DFT results

* amorphous Si₃N₄ with 4.3 NH₂ and 4.3 NH per 100 Å² of surface, (cyclopentadienyl)tris(dimethylamido)hafnium adsorbed on a full inhibitor layer of benzotriazole (bound by benzotriazole + NH2* → C6H4N3* + NH3; 3.4 per nm²), less one molecule per cell,, 1.16 nm² cell: r2SCAN+rVV10 (remark: one patch of a glass that a learned potential made; the slab has a lower form) d(H_mol···C_inh), shortest 2.60 Å, precursor Hf height above the top non-hydrogen atom of the undisturbed layer 0.3 Å, adsorbate net charge from Bader analysis 0.00 e
* Si–N bond cleavage in the silicon oxynitride cluster model Si(NHSiH₃)(OSiH₃)(OH)-NHSiH₃ by HF together with H₃O⁺ in aqueous solution, 3 further explicit waters, etchant at 1 mol/L, its parts already together, associative path: ωB97M-V/SMD//B3LYP-D4 (remark: this method missed its lab check) relative Gibbs energy of the pre-reactive complex (25 °C, separated reactants as zero) 16.4 kJ/mol, activation free energy ΔG‡ from the isolated reactants to TS1 at 25 °C (H transfer with formation of the Si-F bond) 26.6 kJ/mol, Gibbs free energy of the first intermediate (adduct) relative to the separated reactants at 25 °C -9.9 kJ/mol, ΔG(separated reactants → adduct Int2) at 25 °C -10.0 kJ/mol, free energy of the hydrogen-transfer transition state TS2 with respect to the isolated reactants at 25 °C -8.2 kJ/mol, Gibbs free energy of the third intermediate (adduct) relative to the separated reactants at 25 °C -32.6 kJ/mol
* amorphous Al₂O₃ surface with an OH density of 7.2 nm⁻², reaction O-H* + HfCp2Cl2 → O-Hf(C5H5)2Cl* + HCl (HfCp2Cl2 = dichlorobis(cyclopentadienyl)hafnium), 1.11 nm² cell: ωB97M-V//r2SCAN+rVV10 (remark: not checked against measurements; one patch of a glass that a learned potential made; the slab has a lower form) E(adsorbed products) − E(separated reactants) -0.94 eV, E(separated products) − E(separated reactants) -0.65 eV, E_des of the gaseous product 0.29 eV
* NH2NH adsorbed on Mo(110) precovered with 1.7 (Cp) per nm², 1.75 nm² cell: RPBE//rev-vdW-DF2 (remark: the same calculation in rev-vdW-DF2 missed its lab check on clean surfaces) formation energy with NH₃(g) and H₂(g) as reference states 0.92 eV